Calculated properties

YLuAl2O6 (space group #121), under an applied pressure of 15 GPa; GGA-PBE; ΔV/V0 -6.438 %
NaBiO2 (space group P4mm), at 7.5 GPa; GGA-PBE; ΔV/V0 -17.62 %
PbZnSe2 (space group #187), under an applied pressure of 1 GPa; rev-vdW-DF2; ΔV/V0 -4.305 %
Ba2BiTaO6 (space group #123), under an applied pressure of 12 GPa; GGA-PBE; ΔV/V0 -8.438 %
LaYCr2O6 (space group R3), at 7.5 GPa; GGA-PBE; ΔV/V0 -4.299 %
MgGeO2 (space group P4mm), at 3 GPa; rev-vdW-DF2; ΔV/V0 -12.06 %
Pd3Bi2AlCl2 (space group I-4m2), at 2 GPa; PBE+D3(BJ); ΔV/V0 -3.937 %
Na6GeS (space group #187), under an applied pressure of 2 GPa; GGA-PBEsol; ΔV/V0 -8.050 %
Re3O4 (space group #166), under an applied pressure of 9 GPa; GGA-PBEsol; ΔV/V0 -2.547 %
Mn2AsBr (space group #156), under an applied pressure of 2 GPa; rVV10; ΔV/V0 -7.492 %
BaFe2P2 (space group #139), under an applied pressure of 2.5 GPa; GGA-PBEsol; ΔV/V0 -2.457 %
ZnSiN2 (space group P-6m2), at 3 GPa; PBE+D3(BJ); ΔV/V0 -2.780 %
Mn4Co4CN (space group #123), under an applied pressure of 1.5 GPa; GGA-PBEsol; ΔV/V0 -0.836 %
Mn3Fe3SnGe (space group P-6m2), at 5 GPa; GGA-PBEsol; ΔV/V0 -2.582 %
Hf2TiN2O (space group #139), under an applied pressure of 16 GPa; GGA-PBEsol; ΔV/V0 -5.050 %
Y3Si6N11 (space group P4bm), at 6 GPa; r²SCAN; ΔV/V0 -3.720 %